Computed values

compound	space group	system	method	calculated direct gap E$_{g}$,dir [eV]
AgCuHgSnTe$_{4}$	I-4, No. 82	under an applied pressure of 6 GPa	HSE12s	0.526
Na$_{3}$H$_{2}$At	I4/mmm, No. 139	-1% (001) biaxial strain	DFT-HSE06	4.573
Zn2HgSTe2	Imm2	on the lattice of Cd2HgSTe2	GW (G0W0@HSE06)	0.968
Ba$_{4}$N$_{2}$HBr	R-3m, No. 166	-	DFT-PBEsol	1.034
SrCaAl$_{4}$O$_{8}$	F-43m, No. 216	-	r2SCAN0	6.949
RhAlBr$_{6}$	C2, No. 5	-	N12	1.680
Ca4N2ClI	R-3m	-	DD-RSH-CAM+SOC	3.794
Cd2ZnTe3	Imm2	-	DD-r2SCANH	1.946
Ga2BP3	P3m1	-2.4% uniaxial strain along [0001]	DFT-HSE06	1.627
Be2HgZnS4	P3m1	-	DFT-HSE06	2.092
2H delafossite CuAlO$_{2}$	-	-3.6% (11-20) biaxial strain	WC	2.537
Al2WO6	P-31m	-	WC	2.880